Calculated properties

Calculations on a free-standing (111) slab of cubic (Fm-3m) ZrO$_2$ with 5 cation layers (in-plane lattice relaxed, with areas as cut, bare, held to its symmetry) with one-shot HSE06 on r2SCAN+rVV10 orbitals and geometries (remark: not checked against measurements; keeps its phase only while its symmetry is held; the k-mesh can miss a band edge) yield an average ionization potential of the two surfaces of 8.15 eV, a mean electron affinity of the two faces of 2.83 eV and a computed bandgap energy (counting any surface states) of 5.3 eV.